Formula; Space group; Case; Theory; Remark; Result
ZrMo2O8; Pmn21, #31; (001)-plane biaxial strain: +0.8%; r2SCAN; -; "lowest optical phonon at the zone centre (negative if imaginary) 36.04 cm⁻¹; mean electronic relative permittivity 3.436; long-wavelength refractive index (mean over directions) 1.854"
NbPt2; Immm, #71; (001)-plane biaxial strain: +1.6%; PBEsol; without LO-TO splitting; highest zone-center phonon 183 cm-1
BaPdAgCd; R3m; -; TPSS; -; volume 27 Å³/atom
Cu2InGaSe2Te2; C2, #5; -; r2SCAN; without LO-TO splitting; highest zone-center phonon 211 cm-1
W3Nb; Pmm2, #25; -; SevenNet-0 (machine-learned potential); -; formation energy -0.1 eV/atom
ScAl4N5; I-4m2; -; PET-OMat-S+D3(BJ) (machine-learned potential); without LO-TO splitting; highest zone-center phonon 812 cm-1
SrClI; Pnma; -; rVV10; -; calculated band gap 3.7 eV
Rb2KWS4; I-42m, #121; -; HSE06; -; formation energy -1.0 eV/atom
RbK2TeF; P4/mmm; -; HSE06; -; "lattice constant a 5.353 Å; lattice constant c 5.458 Å; density 3.295 g/cm³; mean distance to the nearest neighbour 2.909 Å"
BaPdHgIn; R3m; -; PET-MAD-S 1.6 (machine-learned potential); -; bulk modulus 48 GPa
Au2NiIn; I-4m2; -; SevenNet-0 (machine-learned potential); -; lowest optical phonon at the zone centre (negative if imaginary) 64.62 cm⁻¹
ZrIrP; F-43m; -; PBEsol; -; formation energy -1.0 eV/atom
Cu3Al; Immm, #71; cell parameters taken from Au3Al; HSE06; -; "density of states within about 0.2 eV of the Fermi level 0.285 states/eV per atom; mean Fermi velocity 10.41 10⁵ m/s"
TiCuGe; P4/nmm; -; HSE06; -; density of states within about 0.2 eV of the Fermi level 0.348 states/eV per atom
Ti2AlN; C2/m, #12; -; PBEsol; -; "density of states within about 0.4 eV of the Fermi level 0.496 states/eV per atom; highest zone-centre vibration of the computed cell 629.4 cm⁻¹"
IrAsTe; Pca21; -; r2SCAN; -; "lowest optical phonon at the zone centre (negative if imaginary) 106.2 cm⁻¹; mean lattice thermal conductivity at 300 K 19.18 W/(m K); mean lattice thermal conductivity at 300 K with a single isotope of each element 19.83 W/(m K)"
GaAl2P3; P3m1, #156; +1% uniaxial strain parallel to [0001]; PBEsol; -; "energy relative to the unstrained cell 0.913 meV/atom; uniaxial stress, positive in tension 1.501 GPa"
TlGeSbCl6; P312, #149; -; PET-OMat-S (machine-learned potential); without LO-TO splitting; highest zone-center phonon 237 cm-1
Cd3PbSTe3; P3m1, #156; -; HSE06; -; volume 35 Å³/atom
NiGaAl; F-43m; -; HSE06; -; lowest optical phonon at the zone centre (negative if imaginary) 208.2 cm⁻¹
Mg2LiInS4; I-42m; -; LDA; -; hole mass (harmonic mean over directions) 0.600 m_e
RbYSTe; R3m; -; vdW-DF-cx; without LO-TO splitting; highest zone-center phonon 237 cm-1
K2NaAuO; P4/mmm, #123; -; HSE06; -; "lattice constant a 5.389 Å; lattice constant c 4.503 Å; density 3.989 g/cm³; mean distance to the nearest neighbour 2.681 Å"
Ta2CTe2; R-3m, #166; -; HSE06+D3(BJ); -; calculated band gap 0.0 eV
LiCaAs; P-6m2, #187; -; r2SCAN; -; "density 3.139 g/cm³; mean distance to the nearest neighbour 2.709 Å; lattice constant a 4.264 Å; lattice constant c 4.095 Å; mean distance from the Ca site to its 12 nearest neighbours 3.202 Å"
TaNb2VC4; P3m1, #156; -; RPA@r²SCAN; -; formation energy -0.1 eV/atom
Hf4AgC2S; P-6m2; -; BEEF-vdW; -; formation energy -0.9 eV/atom
Rb2Na2ZrS3Se; P1; -; SG4; -; "mean electronic relative permittivity 3.100; long-wavelength refractive index (mean over directions) 1.761"
WRu3N4; Pmm2, #25; -; PBEsol; -; lowest optical phonon at the zone centre (negative if imaginary) -113.0 cm⁻¹
In3GaP3Sb; Pmm2, #25; -; PBEsol; -; volume 26 Å³/atom
CdAsP; P3m1, #156; -; PBEsol; -; formation energy 0.1 eV/atom
CaSr2As2; P-3m1, #164; -; PBEsol; -; volume 30 Å³/atom